First-principles data

amorphous In-Zn oxide (In:Zn = 1:2), In atom (bonded to 5 O; to 6 O without the defect; 3.57 Å from the defect) at interstitial H (charge -1; as H on metal; nearest metals Zn at 1.6 Å, Zn at 1.7 Å, Zn at 3.2 Å, Zn at 3.2 Å and Zn at 3.2 Å) by LAK on r²SCAN geometries (remark: such values missed their lab check, which had only other elements; a learned potential made the glass; usually not the lowest form at this charge; the sign means little, as η is near 1) -> indium-115 quadrupolar coupling C_Q -213 MHz
α-cristobalite SiO2(101) surface with 4.9 single silanol groups per nm², band of the Si-O stretch of OH bonded to Si (mixed with the motion of the slab's own bonds; the higher in wavenumber of 2 such; 2 modes per cell) at the reacting site after the step O-Hf(C5H5)(OH)2* + H2O → O-Hf(OH)3* + CpH (earlier: HfCp(NMe2)3 binds at O-H and loses NMe2 as HNMe2, then H2O replaces the grafted group's NMe2 with OH, releasing HNMe2 (twice)), simulation cell of 1.6 nm² by rev-vdW-DF2 (remark: such values missed their lab check in r2SCAN+rVV10; the product may have lower forms) -> intensity-weighted ⟨ν̃_harm⟩ 938 cm-1
Hf0.5Zr0.5O2:(Y,F) in the polar Pca2₁ phase, 3.12% cation-site Y and 1.56% anion-site F, stress-free, one Zr16Hf15YO63F SQS, homogeneous ferroelectric reversal along the tetragonal-mediated path by LDA (remark: not checked against measurements) -> energy barrier for polarization reversal 54.9 meV per formula unit, energy difference between the reversed and initial states at fixed dopant positions 4.3 meV per formula unit, P_s along c (ΔP/2) 54.7 μC cm⁻²
surface reaction Si2H6* → SiH3SiH2* + H* over PtSi(011), Si-terminated, axes b < a < c, with a preadsorbed Si density of 15.8 per nm², A = 1.58 nm² by optB88-vdW//rev-vdW-DF2 (remark: the same calculation in rev-vdW-DF2 missed its lab check on clean surfaces' barriers; the surface itself rearranges; the layer rearranges into a lower form than its reference; an adsorbed state may be short-lived; the search may have missed a lower arrangement of the layer) -> reverse barrier height, E_b,rev, from products at infinite separation on the surface 2.28 eV
CoSi2 [No. 225], single additional Ga atom, occupying a Co site after displacing its Co atom by RPBE + defect scattering theory (remark: not checked against measurements; less reliable, as a host atom has left its site; probably only metastable against splitting into two defects) -> residual resistivity increase per at.% of defects, dilute limit 15.2 μΩ cm per at.%
H in the Σ19 (331)[1-10] symmetrical tilt grain boundary of fcc Cu, segregant areal density 0.9 nm^-2 by PBEsol (remark: the same calculation in r2SCAN missed its lab check) -> lowest segregation energy E_seg,min with respect to the most stable solute site in bulk Cu (negative if bound) -0.23 eV
4H-SiC(11-20) slab with the remaining surface sites capped by H atoms, reaction SiH2(g) + CH3* → CH2(SiH3)* (insertion in a surface bond) at a surface Si atom, a neighbouring C is H-terminated, 1.07 nm² supercell by RPBE//r²SCAN+rVV10 (remark: not checked against measurements) -> E(TS) − E(adsorbed reactants) 0.69 eV, E_TS relative to the separated reactants 0.65 eV, reverse barrier height 2.75 eV
a-SiCN:H (21 at.% H, Si46N32C26H28), reaction Si-H + HCl → Si-Cl + H2 of one molecule with one Si-H bond, evaluated at one typical 1.5 Å bond, with the attacked Si centre forming one Si–H bond (1.50 Å) and three Si–C bonds (1.78, 1.82, 1.97 Å), and the displaced H linked to 1 Si by r²SCAN on r²SCAN+rVV10 geometries (remark: the same calculation in r2SCAN+rVV10 missed its lab check on reaction energies; the glass is a bond-switching model; this glass's gap and easiest reactions may be those of defects) -> energy change on reaction (starting from the free gas and the empty glass, by-product lost to the gas phase, negative if energetically favoured) -0.81 eV